LAK on r²SCAN geometries predicts that an O atom (bonded to 1 In, 1 Ga and 1 Zn at 1.87 to 2.14 Å) in amorphous In-Ga-Zn-O (In:Ga:Zn = 2:3:1) (pristine structure from quench run 7) (remark: such values missed their lab check; a learned potential made the glass) has a C_Q(¹⁷O) of -4.19 MHz. r²SCAN+rVV10//rev-vdW-DF2 gives Al(N(CH3)2)2(hfac) adsorbed on Al/Cu-terminated η2-CuAl(001) (axes b < c < a) (hfac: hexafluoroacetylacetonate) (remark: the same calculation in rev-vdW-DF2 missed its lab check on binding energies) a Gibbs adsorption energy within the harmonic approximation at 200 °C and 10 Pa of -2.42 eV, a Gibbs adsorption energy within the harmonic approximation at 300 °C and 10 Pa of -2.06 eV and a Gibbs adsorption energy within the harmonic approximation at 400 °C and 10 Pa of -1.71 eV. r2SCAN meta-GGA gives wurtzite Al0.75Sc0.25N with Si on 6.25% of the cation sites and compensating vacancies on 2.08% of the cation sites ((0001) film at +2% biaxial strain, one quasi-random Al32Sc12Si3N48 cell, uniform polarization reversal through the layered hexagonal structure) (remark: not checked against measurements) an energy barrier for polarization reversal of 181.3 meV per formula unit, an energy difference between the reversed and initial states at fixed dopant positions of 0.6 meV per formula unit and a Ps = ΔP/2 along the c axis of 105.7 μC/cm2. ωB97M-V/SMD//B3LYP-D4 with no outer waters predicts that [Ce(C2H4NO2)2(H2O)5]⁺(aq) + C2H4NO2⁻(aq) ⇌ [Ce(C2H4NO2)3(H2O)3](aq) + 2 H2O (ligand, in any protonation state: glycinate) (remark: this method missed its lab check; the method's mean absolute error on like measurements is 9.3 log units) has a log₁₀ K_bind (25 °C) of 7.4 and a ΔrG° at 25 °C of -42.3 kJ/mol. r²SCAN+rVV10 gives wurtzite ZnO with Li on 16.7% of the cation sites and Ga on 16.7% of the cation sites (stress-free, one quasi-random Zn32Li8Ga8O48 cell) an ECN of O of 3.8 and an average bond distance of O to its bonded neighbors of 1.937 Å. binary-encounter-Bethe (BEB) theory on Hartree-Fock orbitals with an ωB97M-V threshold gives gaseous RuF3(NH2) (name: amidotrifluororuthenium) (remark: not checked against measurements; its ionization threshold is unsure; a ground state's spin is unsure) an ionization rate constant Kiz for Maxwellian electrons at Te = 2 eV of 5.4e-17 m³/s and an ionization rate constant Kiz for Maxwellian electrons at Te = 3 eV of 6.3e-16 m³/s. CCSD(T)//ωB97X-D3(BJ) gives the gas-phase dissociative ionization e⁻ + IrCp(NH3) → Ir(NH3) + Cp⁺ + 2 e⁻ (remark: not checked against measurements) a 0 K thermochemical threshold energy of 12.00 eV. HSE06+rVV10 on r²SCAN+rVV10 geometries gives Ca single atom + V_Se(top) + V_Se(bottom), nearest pair, in free-standing 1T-HfSe2 monolayer (remark: the same calculation in r2SCAN+rVV10 missed its lab check; may not be converged; the empty opening is metastable) a penetration transition-state energy vs. free atom of -1.32 eV and an energy change from an adatom on the pristine sheet to the transition state for crossing the sheet of 1.77 eV. LAK on r²SCAN geometries gives an In atom (bonded to 5 O; 3.66 Å from the defect) at interstitial H (charge -1; as H on metal; nearest metals In at 1.8 Å, In at 1.9 Å, Zn at 2.7 Å, Zn at 3.4 Å and In at 3.4 Å) in amorphous In-Ga-Zn-O (In:Ga:Zn = 5:1:3) (remark: such values missed their lab check, which had only other elements; a learned potential made the glass; usually not the lowest form at this charge; includes a lasting rearrangement of the glass) a ¹¹⁵In nuclear quadrupole coupling constant (C_Q) of -184 MHz. r²SCAN+rVV10 predicts that the etch step (*N)2SiF2 + HF(g) + HF(g) → (*N)SiF3 + *NH + HF(g) (HF breaking the Si-N back bond, with a second HF as the proton's relay; once the site has reacted with 1 HF) on amorphous Si3N4 with 4.3 NH2 and 4.3 NH per nm² (at the Si that starts bonded to F at 1.59, F at 1.60, N at 1.71 and N at 1.73 Å, whose 1.71 Å bond breaks, 1.16 nm² cell) (remark: this method missed its lab check on barriers; a higher saddle may lie on the way; a proton is already shared or passed in the adsorbed state; its edge-sharing tetrahedra may be unusually reactive; one patch of a glass that a learned potential made; one site of one small amorphous model; the surface is metastable, as it has a lower form) has an activation energy from the adsorbed state of 1.21 eV. r2SCAN meta-GGA predicts that a Zn atom (bonded to 4 O and 1 H; to 4 O without the defect; 1.72 Å from the defect) at interstitial H (charge -1; as H on metal; nearest metals Zn at 1.7 Å, Zn at 1.7 Å, Ga at 2.6 Å, Ga at 3.0 Å and Zn at 3.6 Å) in amorphous In-Ga-Zn-O (In:Ga:Zn = 1:3:2) (remark: such values missed their lab check; a learned potential made the glass; usually not the lowest form at this charge) has an electric quadrupole interaction constant C_Q(⁶⁷Zn) of 29.8 MHz and a quadrupolar asymmetry parameter ηQ of 0.16. rev-vdW-DF2 gives the band of the In-O stretch of OH bonded to Ga and In (mixed with the bend of OH bonded to Ga and In; one mode per cell) at the reacting site before the step O-H* + O-AlCl2* → (O)2AlCl* + HCl (earlier: AlCl3 monomer binds at O-H and loses Cl as HCl) on amorphous InGaZnO4 with a surface OH density of 6.9 nm⁻² (1.2 nm² surface cell) (remark: such values missed their lab check in r2SCAN+rVV10; one small patch, and a learned potential made the glass; other bonds also changed, which the equation doesn't show; less sure, as it couples to atoms that were held) a harmonic vibrational wavenumber ν̃ of 445 1/cm. RPBE//r²SCAN+rVV10 gives the reaction La-O-H* + ZrCl4 → La-O-ZrCl3* + HCl (next cycle's ligand exchange; following O-H* + LaCp3 → O-La(C5H5)2* + CpH and then O-La(C5H5)2* + H2O → O-La(C5H5)(OH)* + CpH and then O-La(C5H5)(OH)* + H2O → O-La(OH)2* + CpH; the grafted La is bonded to two O and two OH of the surface) on α-cristobalite SiO2(101) with a single-silanol surface concentration of 4.9 × 10¹⁴ cm⁻² (cell area 1.63 nm²) (remark: not checked against measurements; the starting surface has a lower form) a binding energy of the reactant to the surface (negative if bound) of -1.07 eV, a net energy change from isolated reactants to isolated products of -0.43 eV, an overall reaction energy at the most favourable site found (isolated reactants → isolated products) of -0.13 eV, a ΔE (separated reactants → adsorbed products, before desorption) of -0.23 eV and an energy of desorption of the volatile reaction product of -0.20 eV. PBE0-D3(BJ)/SMD//B3LYP-D4 with no outer waters gives the aqueous conversion of [Cu(C9H6NO)(H2O)4]⁺ (octahedral, doublet, ligand bound by 1 phenolic O and 1 ring N) to [Cu(C9H6NO)(H2O)2]⁺ (square planar, doublet, ligand bound by 1 phenolic O and 1 ring N) (balanced by liquid water; ligand, in any protonation state: 8-hydroxyquinolinate) (remark: not checked against measurements) a ΔG°(25 °C) of 1.0 kJ/mol. r2SCAN meta-GGA predicts that an O atom (bonded to 3 In and 1 Ga; 2.51 Å from the defect) at an O vacancy with one H 2.3 Å away (charge -1; as H on metal; the missing O was bonded to 1 In, 2 Ga and 1 Zn; the metals nearest to the vacant site are Ga at 1.6 Å, In at 1.7 Å, Ga at 2.5 Å, Zn at 2.6 Å and In at 3.7 Å) in amorphous In-Ga-Zn-O (In:Ga:Zn = 1:2:1) (remark: such values missed their lab check; a learned potential made the glass; metals trap two of the electrons, and in HSE06 such forms are almost never as stable as charge +1) has a C_Q(¹⁷O) of 3.19 MHz and a quadrupolar asymmetry parameter ηQ of 0.30. transition-state theory on PBEsol predicts that an individual Cu adatom at the Pd(111) B-step with triangular microfacets (remark: the same calculation in r2SCAN+rVV10 missed its lab check on barriers; the program warned about an electronic state) has an interlayer mass-transport rate per path, hopping mechanism, downward, at 25 °C of 69 s⁻¹, an interlayer mass-transport rate per path, hopping mechanism, downward, at 100 °C of 9000 s⁻¹, an interlayer mass-transport rate per path, hopping mechanism, downward, at 250 °C of 2.3e+06 s⁻¹ and an interlayer mass-transport rate per path, hopping mechanism, downward, at 400 °C of 5.1e+07 s⁻¹.